Relaxed structures from a DFT study of interstitial Ni at the Ga core of the Lomer edge dislocation in GaP (F-43m)

They can include metastable forms and reference structures, such as a clean host or a free molecule. Learned potentials proposed many of the starting structures, and made any amorphous part.

The defect in the dipole's cell (Ga280NiP280), relaxed in r2SCAN:
561
Lattice="19.1433 -19.3605 -1.9294 19.1434 19.3605 1.9258 0 0 15.4207" pbc="T T T"
Ga 19.149 -17.302 -0.002
P 17.35 -15.865 -0.002
P 21.153 -15.916 -0.003
Ga 19.645 -11.768 -0.001
Ga 23.477 -11.8 0.001
Ga 15.901 -11.665 -0.001
Ga 12.142 -11.501 -0.001
P 21.581 -10.383 0
P 25.471 -10.443 0.006
P 14.072 -10.254 -0.001
P 17.812 -10.33 -0.001
P 10.205 -10.247 -0.001
Ga 8.292 -6.406 -0.001
Ga 12.116 -6.406 -0.001
Ga 15.87 -6.305 -0.001
Ga 19.597 -6.225 -0.002
Ga 23.452 -6.211 -0.001
Ga 27.38 -6.135 -0.002
Ga 31.321 -6.136 -0.003
P 10.204 -5.153 -0.001
P 6.458 -5.014 -0.001
P 13.954 -5.017 -0.001
P 17.664 -4.844 -0.002
P 21.473 -4.83 -0.002
P 25.359 -4.776 -0.002
P 33.342 -4.777 -0.003
P 29.351 -4.663 -0.003
Ga 8.975 -1.151 -0.001
Ga 11.415 -1.169 -0.001
Ga 5.291 -0.796 0
Ga 15.215 -0.85 -0.001
Ga 1.45 -0.716 0
Ga 18.983 -0.723 -0.002
Ga 22.85 -0.675 -0.002
Ga 35.86 -0.673 -0.003
Ga 26.791 -0.579 -0.002
Ga 31.916 -0.579 -0.003
P 10.066 2.951 1.775
P 18.775 -18.649 1.926
Ga 21.384 -14.552 1.925
Ga 17.575 -14.505 1.926
P 23.394 -13.2 1.926
P 19.533 -13.136 1.926
P 15.83 -12.99 1.927
Ga 10.205 -8.956 1.927
Ga 14.064 -8.961 1.927
Ga 17.819 -8.992 1.927
Ga 21.594 -8.998 1.928
Ga 25.476 -9.023 1.932
P 8.271 -7.696 1.927
P 12.139 -7.696 1.927
P 15.943 -7.619 1.927
P 19.688 -7.59 1.928
P 23.526 -7.611 1.93
P 27.417 -7.572 1.927
Ga 10.202 -3.873 1.925
Ga 6.574 -3.7 1.923
Ga 13.832 -3.706 1.923
Ga 17.486 -3.498 1.932
Ga 21.297 -3.457 1.927
Ga 25.231 -3.379 1.926
Ga 33.474 -3.379 1.925
Ga 29.353 -3.231 1.926
P 8.453 -2.412 1.921
P 11.955 -2.417 1.923
P 4.902 -2.128 1.93
P 15.52 -2.147 1.946
P 19.299 -2.07 1.928
P 23.155 -2.037 1.927
P 35.548 -2.036 1.925
P 27.158 -1.931 1.926
P 31.547 -1.932 1.925
Ga 12.777 1.781 1.905
Ga 7.79 1.857 1.899
Ga 3.848 2.015 1.925
Ga 16.594 2.014 1.932
Ga 20.419 2.058 1.926
Ga 24.188 2.118 1.925
Ga 34.518 2.119 1.924
Ga 27.702 2.578 1.925
Ga 30.998 2.574 1.925
P 5.927 3.339 1.921
P 14.528 3.346 1.931
P 18.419 3.448 1.926
P 22.213 3.496 1.926
P 25.763 3.777 1.925
P 32.938 3.774 1.925
P 29.352 4.124 1.925
Ga 8.239 7.433 1.938
Ga 12.144 7.404 1.92
Ga 16.069 7.555 1.926
Ga 19.907 7.593 1.926
Ga 23.652 7.696 1.925
Ga 27.412 7.86 1.925
P 10.201 8.873 1.928
P 14.064 8.896 1.926
P 17.968 8.972 1.926
P 21.741 9.03 1.926
P 25.482 9.107 1.925
Ga 16.105 13.146 1.927
Ga 19.962 13.14 1.926
Ga 23.685 13.059 1.925
P 18.083 14.53 1.926
P 21.894 14.522 1.926
P 25.494 -10.471 3.849
Ga 8.986 -1.166 3.847
Ga 11.409 -1.174 3.846
P 7.401 0.526 3.837
Ga 10.214 4.375 3.792
Ga 6.136 4.711 3.849
P 8.249 5.941 3.834
P 12.167 5.935 3.833
Ga 19.161 -17.302 3.853
P 17.359 -15.866 3.853
P 21.174 -15.919 3.853
Ga 19.65 -11.769 3.854
Ga 23.488 -11.808 3.853
Ga 15.903 -11.665 3.854
Ga 12.143 -11.5 3.854
P 21.589 -10.389 3.854
P 14.074 -10.254 3.855
P 17.815 -10.332 3.854
P 10.206 -10.246 3.855
Ga 8.292 -6.404 3.854
Ga 12.116 -6.404 3.854
Ga 15.867 -6.303 3.854
Ga 19.598 -6.225 3.857
Ga 23.452 -6.212 3.857
Ga 27.382 -6.137 3.854
Ga 31.321 -6.138 3.854
P 10.204 -5.149 3.854
P 6.459 -5.011 3.852
P 13.951 -5.013 3.852
P 17.664 -4.846 3.86
P 21.473 -4.83 3.856
P 25.36 -4.777 3.854
P 33.342 -4.778 3.853
P 29.352 -4.664 3.854
Ga 5.312 -0.785 3.854
Ga 15.108 -0.79 3.862
Ga 1.457 -0.715 3.855
Ga 18.962 -0.718 3.855
Ga 22.842 -0.673 3.854
Ga 35.863 -0.672 3.852
Ga 26.788 -0.578 3.853
Ga 31.917 -0.578 3.852
P 13.01 0.505 3.86
P 3.501 0.666 3.854
P 16.917 0.662 3.857
P 20.785 0.711 3.854
P 24.665 0.785 3.854
P 34.038 0.785 3.852
P 28.231 1.296 3.852
P 30.47 1.293 3.853
Ga 14.284 4.715 3.861
Ga 18.176 4.81 3.855
Ga 21.984 4.856 3.854
Ga 25.662 5.098 3.853
Ga 33.038 5.096 3.852
Ga 29.351 5.37 3.853
P 16.166 6.162 3.856
P 20.025 6.226 3.855
P 23.726 6.372 3.853
P 27.419 6.577 3.853
P 31.281 6.578 3.852
Ga 10.206 10.315 3.854
Ga 14.072 10.325 3.855
Ga 17.96 10.361 3.854
Ga 21.736 10.37 3.853
Ga 25.49 10.4 3.853
P 16.024 11.741 3.855
P 23.611 11.743 3.853
P 12.139 11.787 3.855
P 19.866 11.771 3.854
Ga 18.264 15.905 3.854
Ga 22.083 15.877 3.855
P 20.261 17.293 3.854
P 18.779 -18.648 5.781
Ga 21.389 -14.553 5.781
Ga 17.578 -14.505 5.781
P 23.401 -13.205 5.78
P 19.537 -13.137 5.781
P 15.832 -12.991 5.781
Ga 10.206 -8.954 5.782
Ga 14.064 -8.96 5.782
Ga 17.819 -8.991 5.781
Ga 21.598 -9 5.781
Ga 25.488 -9.043 5.78
P 8.272 -7.693 5.783
P 12.139 -7.693 5.782
P 15.943 -7.618 5.781
P 19.691 -7.592 5.782
P 23.535 -7.621 5.78
P 27.42 -7.579 5.78
Ga 10.204 -3.865 5.778
Ga 6.575 -3.703 5.78
Ga 13.833 -3.705 5.78
Ga 17.472 -3.483 5.783
Ga 21.291 -3.453 5.781
Ga 25.229 -3.377 5.78
Ga 33.475 -3.378 5.78
Ga 29.353 -3.231 5.78
P 8.448 -2.412 5.776
P 11.962 -2.412 5.777
P 4.909 -2.124 5.781
P 15.504 -2.13 5.785
P 19.292 -2.066 5.782
P 23.152 -2.035 5.781
P 35.55 -2.035 5.78
P 27.157 -1.93 5.78
P 31.548 -1.931 5.78
Ga 7.841 1.821 5.774
Ga 12.56 1.832 5.781
Ga 3.874 2.012 5.781
Ga 16.541 2.012 5.782
Ga 20.398 2.059 5.781
Ga 24.18 2.119 5.781
Ga 34.522 2.119 5.779
Ga 27.701 2.577 5.78
Ga 31 2.575 5.78
P 10.207 2.96 5.768
P 5.978 3.328 5.779
P 14.435 3.325 5.782
P 18.384 3.441 5.782
P 22.199 3.494 5.781
P 25.759 3.775 5.78
P 32.941 3.774 5.78
P 29.351 4.123 5.78
Ga 8.27 7.386 5.771
Ga 12.141 7.386 5.771
Ga 16.071 7.554 5.783
Ga 19.908 7.593 5.782
Ga 23.653 7.697 5.781
Ga 27.413 7.86 5.781
P 10.206 8.861 5.777
P 14.061 8.886 5.778
P 17.968 8.972 5.783
P 21.741 9.03 5.781
P 25.482 9.107 5.781
Ga 16.104 13.144 5.783
Ga 19.962 13.14 5.782
Ga 23.687 13.061 5.779
P 18.082 14.529 5.782
P 21.894 14.521 5.782
Ga 19.161 -17.302 7.709
P 17.359 -15.866 7.708
P 21.174 -15.919 7.708
Ga 19.65 -11.769 7.708
Ga 23.488 -11.809 7.707
Ga 15.903 -11.665 7.708
Ga 12.143 -11.501 7.709
P 25.494 -10.472 7.711
P 21.59 -10.39 7.707
P 14.073 -10.254 7.708
P 17.815 -10.332 7.708
P 10.206 -10.246 7.709
Ga 8.295 -6.4 7.709
Ga 12.115 -6.401 7.709
Ga 15.867 -6.302 7.708
Ga 19.594 -6.221 7.707
Ga 23.451 -6.211 7.704
Ga 27.381 -6.137 7.706
Ga 31.321 -6.138 7.706
P 10.205 -5.142 7.709
P 6.459 -5.011 7.709
P 13.952 -5.012 7.709
P 17.66 -4.84 7.708
P 21.472 -4.829 7.706
P 25.359 -4.777 7.706
P 33.342 -4.778 7.707
P 29.351 -4.664 7.706
Ga 8.992 -1.18 7.709
Ga 11.415 -1.179 7.709
Ga 5.314 -0.79 7.71
Ga 15.096 -0.788 7.709
Ga 1.46 -0.715 7.71
Ga 18.954 -0.715 7.709
Ga 22.838 -0.672 7.708
Ga 35.865 -0.672 7.707
Ga 26.787 -0.577 7.708
Ga 31.917 -0.578 7.707
P 7.413 0.516 7.71
P 12.996 0.515 7.709
P 3.509 0.667 7.71
P 16.904 0.665 7.708
P 20.778 0.712 7.708
P 24.662 0.785 7.708
P 34.04 0.785 7.707
P 28.23 1.296 7.707
P 30.47 1.294 7.707
Ga 10.206 4.43 7.71
Ga 6.144 4.706 7.71
Ga 14.27 4.708 7.709
Ga 18.168 4.809 7.709
Ga 21.98 4.855 7.708
Ga 25.661 5.097 7.708
Ga 33.039 5.096 7.707
Ga 29.35 5.37 7.707
P 8.246 5.951 7.71
P 12.166 5.95 7.709
P 16.157 6.155 7.709
P 20.02 6.223 7.709
P 23.724 6.371 7.708
P 27.419 6.577 7.708
P 31.282 6.577 7.707
Ga 10.208 10.303 7.709
Ga 14.068 10.317 7.709
Ga 17.961 10.362 7.709
Ga 21.737 10.372 7.708
Ga 25.491 10.402 7.708
P 16.022 11.737 7.709
P 23.613 11.745 7.708
P 12.138 11.782 7.709
P 19.867 11.772 7.709
Ga 18.266 15.906 7.709
Ga 22.087 15.88 7.709
P 20.264 17.295 7.709
P 18.775 -18.649 9.636
Ga 21.384 -14.552 9.636
Ga 17.575 -14.505 9.636
P 23.394 -13.201 9.635
P 19.533 -13.136 9.635
P 15.83 -12.99 9.636
Ga 10.205 -8.954 9.636
Ga 14.063 -8.96 9.635
Ga 17.817 -8.991 9.635
Ga 21.594 -8.998 9.632
Ga 25.476 -9.024 9.628
P 8.272 -7.693 9.636
P 12.138 -7.693 9.636
P 15.942 -7.617 9.636
P 19.688 -7.591 9.633
P 23.526 -7.611 9.63
P 27.417 -7.572 9.633
Ga 10.204 -3.865 9.64
Ga 6.575 -3.703 9.639
Ga 13.834 -3.705 9.638
Ga 17.472 -3.483 9.634
Ga 21.293 -3.455 9.634
Ga 25.229 -3.378 9.634
Ga 33.475 -3.379 9.634
Ga 29.353 -3.231 9.634
P 8.449 -2.412 9.642
P 11.962 -2.412 9.642
P 4.909 -2.124 9.639
P 15.505 -2.13 9.633
P 19.293 -2.067 9.634
P 23.152 -2.036 9.634
P 35.55 -2.036 9.634
P 27.156 -1.931 9.634
P 31.547 -1.932 9.634
Ga 7.841 1.822 9.645
Ga 12.561 1.832 9.637
Ga 3.874 2.012 9.639
Ga 16.541 2.012 9.635
Ga 20.398 2.058 9.636
Ga 24.18 2.119 9.636
Ga 34.522 2.119 9.634
Ga 27.701 2.577 9.635
Ga 31 2.575 9.635
P 5.978 3.328 9.64
P 14.435 3.325 9.636
P 18.384 3.441 9.636
P 22.199 3.494 9.636
P 25.759 3.775 9.635
P 32.941 3.773 9.635
P 29.351 4.123 9.635
Ga 8.27 7.386 9.648
Ga 12.141 7.385 9.647
Ga 16.071 7.554 9.635
Ga 19.908 7.593 9.635
Ga 23.653 7.697 9.635
Ga 27.413 7.86 9.635
P 10.206 8.86 9.642
P 14.061 8.886 9.64
P 17.968 8.972 9.635
P 21.742 9.031 9.635
P 25.482 9.107 9.635
Ga 16.104 13.144 9.636
Ga 19.963 13.141 9.636
Ga 23.687 13.06 9.636
P 18.083 14.53 9.636
P 21.896 14.523 9.636
P 10.207 2.96 9.651
Ga 19.149 -17.302 11.564
P 17.35 -15.866 11.563
P 21.153 -15.916 11.564
Ga 19.645 -11.768 11.562
Ga 23.477 -11.801 11.559
Ga 15.901 -11.665 11.563
Ga 12.142 -11.5 11.564
P 21.581 -10.384 11.561
P 25.472 -10.443 11.554
P 14.072 -10.253 11.563
P 17.811 -10.33 11.563
P 10.205 -10.246 11.564
Ga 8.292 -6.404 11.565
Ga 12.116 -6.405 11.564
Ga 15.867 -6.303 11.564
Ga 19.597 -6.225 11.56
Ga 23.452 -6.211 11.561
Ga 27.38 -6.135 11.561
Ga 31.321 -6.136 11.562
P 10.204 -5.15 11.565
P 6.459 -5.011 11.567
P 13.951 -5.013 11.566
P 17.664 -4.846 11.557
P 21.473 -4.83 11.561
P 25.359 -4.776 11.562
P 33.342 -4.777 11.562
P 29.351 -4.663 11.562
Ga 8.986 -1.166 11.572
Ga 11.409 -1.174 11.573
Ga 5.312 -0.785 11.566
Ga 15.109 -0.791 11.555
Ga 1.457 -0.715 11.565
Ga 18.963 -0.719 11.561
Ga 22.842 -0.673 11.562
Ga 35.863 -0.672 11.562
Ga 26.788 -0.578 11.562
Ga 31.917 -0.578 11.562
P 7.402 0.526 11.582
P 13.01 0.505 11.558
P 3.501 0.666 11.566
P 16.917 0.661 11.56
P 20.785 0.71 11.562
P 24.665 0.784 11.563
P 34.038 0.785 11.561
P 28.231 1.295 11.562
P 30.471 1.293 11.562
Ga 10.214 4.375 11.627
Ga 6.136 4.711 11.57
Ga 14.284 4.715 11.557
Ga 18.176 4.81 11.562
Ga 21.984 4.856 11.563
Ga 25.662 5.097 11.562
Ga 33.038 5.096 11.562
Ga 29.351 5.37 11.562
P 8.249 5.94 11.585
P 12.167 5.934 11.586
P 16.166 6.162 11.562
P 20.025 6.226 11.562
P 23.727 6.372 11.562
P 27.419 6.577 11.562
P 31.281 6.577 11.562
Ga 10.206 10.315 11.564
Ga 14.072 10.325 11.564
Ga 17.961 10.361 11.563
Ga 21.737 10.371 11.563
Ga 25.491 10.401 11.562
P 16.024 11.741 11.563
P 23.612 11.744 11.563
P 12.139 11.787 11.563
P 19.866 11.771 11.563
Ga 18.266 15.905 11.563
Ga 22.087 15.88 11.563
P 20.264 17.295 11.563
P 18.769 -18.649 13.491
Ga 17.569 -14.505 13.491
Ga 21.371 -14.549 13.491
P 23.371 -13.188 13.491
P 19.523 -13.133 13.491
P 15.826 -12.989 13.491
Ga 10.205 -8.956 13.492
Ga 14.064 -8.961 13.491
Ga 17.818 -8.992 13.491
Ga 21.594 -8.998 13.49
Ga 25.477 -9.024 13.49
P 8.271 -7.696 13.492
P 12.139 -7.696 13.491
P 15.943 -7.619 13.491
P 19.688 -7.59 13.49
P 23.526 -7.612 13.49
P 27.416 -7.57 13.49
Ga 10.202 -3.873 13.493
Ga 6.575 -3.701 13.496
Ga 13.832 -3.706 13.496
Ga 17.486 -3.498 13.485
Ga 21.297 -3.457 13.49
Ga 25.231 -3.378 13.49
Ga 33.474 -3.379 13.49
Ga 29.353 -3.231 13.49
P 8.453 -2.413 13.497
P 11.955 -2.417 13.496
P 4.902 -2.128 13.49
P 15.52 -2.147 13.472
P 19.299 -2.07 13.489
P 23.155 -2.037 13.49
P 35.549 -2.036 13.489
P 27.158 -1.931 13.49
P 31.547 -1.932 13.49
Ga 12.778 1.781 13.512
Ga 7.789 1.858 13.521
Ga 3.847 2.015 13.496
Ga 16.595 2.013 13.484
Ga 20.419 2.057 13.491
Ga 24.189 2.118 13.491
Ga 34.518 2.119 13.489
Ga 27.704 2.576 13.49
Ga 30.999 2.575 13.49
P 5.926 3.339 13.498
P 14.528 3.346 13.486
P 18.42 3.448 13.491
P 22.213 3.496 13.491
P 25.764 3.776 13.49
P 32.939 3.774 13.49
P 29.352 4.123 13.49
Ga 8.239 7.433 13.481
Ga 12.144 7.404 13.499
Ga 16.069 7.555 13.492
Ga 19.908 7.593 13.49
Ga 23.653 7.697 13.49
Ga 27.412 7.86 13.49
P 10.201 8.873 13.491
P 14.064 8.895 13.492
P 17.968 8.972 13.491
P 21.741 9.03 13.49
P 25.482 9.107 13.49
Ga 16.105 13.146 13.491
Ga 19.962 13.139 13.49
Ga 23.687 13.06 13.492
P 18.083 14.53 13.491
P 21.894 14.521 13.49
P 10.064 2.952 13.644
P 13.099 0.432 15.419
P 7.362 0.508 15.42
P 3.488 0.663 15.421
P 16.949 0.672 15.419
P 20.799 0.711 15.419
P 24.671 0.784 15.419
P 34.036 0.784 15.417
P 28.232 1.296 15.418
P 30.471 1.293 15.417
Ni 11.288 1.943 15.418
Ga 10.091 4.543 15.42
Ga 6.104 4.728 15.42
Ga 14.264 4.71 15.419
Ga 18.173 4.812 15.419
Ga 21.983 4.856 15.419
Ga 25.662 5.098 15.418
Ga 33.035 5.096 15.418
Ga 29.349 5.37 15.418
P 8.168 6.04 15.42
P 12.145 5.957 15.419
P 16.154 6.16 15.419
P 20.024 6.227 15.419
P 23.726 6.372 15.418
P 27.418 6.578 15.418
P 31.279 6.578 15.417
Ga 10.204 10.316 15.42
Ga 14.072 10.327 15.419
Ga 17.961 10.362 15.419
Ga 21.736 10.37 15.418
Ga 25.49 10.4 15.418
P 16.025 11.742 15.419
P 23.611 11.743 15.418
P 12.138 11.788 15.419
P 19.866 11.771 15.419
Ga 18.265 15.905 15.419
Ga 22.083 15.877 15.417
P 20.261 17.293 15.418
